Simulation summary

## La4Sc [No. 166], at 2 GPa
WC results
DOS near EF (about ±0.2 eV): 1.657 states/eV per atom

## TiPdNiSi [F-43m]
BLYP results
DOS near EF (about ±0.2 eV): 0.625 states/eV per atom
average Fermi velocity: 3.234 10⁵ m/s

## CrCoPt2 [P4/mmm]
DFT-PBEsol results
remark: doubtful
DOS near EF (about ±0.2 eV): 0.997 states/eV per atom
average Fermi velocity: 3.176 10⁵ m/s
spin polarisation near the Fermi level: 87.60 %
maximum atom-resolved spin moment: 2.579 μB

## Sc4RuAg3 [P4/mmm]
MS0 results
DOS near EF (about ±0.2 eV): 0.629 states/eV per atom

## TaTiNb4Si4 [No. 83]
TPSS results
DOS near EF (about ±0.2 eV): 0.546 states/eV per atom

## LaIrAs [I41md], +1% biaxial strain in the (100) plane
hybrid DFT (HSE06) results
DOS near EF (about ±0.2 eV): 0.397 states/eV per atom
strain energy Es: 0.623 meV/atom
average of the two in-plane principal stresses (tension taken as positive): 0.965 GPa

## YbIn2Sb2 [No. 164]
PBEsol+SOC results
DOS near EF (about ±0.2 eV): 0.573 states/eV per atom

## MgHf3O4 [No. 221], cell parameters taken from MgHf3N4
DFT (r2SCAN) results
DOS near EF (about ±0.2 eV): 0.524 states/eV per atom